K2PtAs2 in Cmmm, No. 65; HSE06; calculated band-gap energy: 0.00 eV
LiInSnO4 in Imma, No. 74; HSE06; calculated band-gap energy: 3.93 eV
Pb2IBr2Cl in Pmn21, No. 31; r²SCAN+rVV10; m_h* along the heaviest direction: 1.82 m_e; VB1–VB2 splitting at the VBM: 0.00 eV; minimum interband spacing to the next-higher band over near-edge electron states: 0.00 eV; smallest separation ΔE_min to the next band for near-edge hole states: 0.00 eV; averaged effective mass of the heavier carrier type (electron or hole): 1.28 m_e; mean effective mass ratio max(m_e*, m_h*)/min(m_e*, m_h*): 2.60
calcium ferrite-type NaScTiO4; HSE06; calculated band-gap energy: 4.15 eV
LaSnSbO6 in R3, No. 146; HSE06; E_form: -2.01 eV per atom
CsAsS2O8 in P1; derived from HSE06 and from the Bethe-Salpeter equation (on r²SCAN's bands); photon energy hν of the first singlet exciton (lowest direct HSE06 bandgap minus its binding energy): 4.30 eV
Ba2PbO3 in Immm, No. 71; r²SCAN+rVV10; calculated density: 7.43 g/cm^3; cohesive energy E_c: 4.95 eV per atom
KNa3BaP2 in R3m, No. 160; HSE06; calculated band-gap energy: 1.46 eV
CaPtH2 in P4/mmm, No. 123; r2SCAN; calculated density: 8.22 g/cm^3; energy above the convex hull of competing phases: 51 meV per atom; cohesive energy E_c: 3.80 eV per atom; density of states at the Fermi energy: 0.22 per eV per atom
BaTeO3 in P21/m, No. 11; r2SCAN; CBM effective mass: 2.12 m_e
Li2PbF4 in I-42m, No. 121; r2SCAN; calculated min. direct gap: 4.44 eV
MgTi5Sb2O16 in Cmmm, No. 65; HSE06; calculated min. direct gap: 3.48 eV
IrSiS in P21/c; r2SCAN; net spin moment: 0.00 Bohr magnetons per atom
Na3AlP2 in Ibam, No. 72; r²SCAN+rVV10; max. Brillouin FOM (n⁷p²/ρv): 158.2 10⁻⁹ m² s/kg; max. stress optical coefficient (SOC): 18.7 per TPa; maximum M_2 (longitudinal acoustic mode): 5.38 10⁻¹⁵ s³/kg
Li4Mg2ON2 in R3m, No. 160; r²SCAN+rVV10; calculated Kane energy at the minimum direct band gap: 0.88 eV
TlSbO3 in P-31c, No. 163; r²SCAN+rVV10; calculated density: 7.21 g/cm^3; energy above the convex hull of competing phases: -82 meV per atom; cohesive energy E_c: 4.17 eV per atom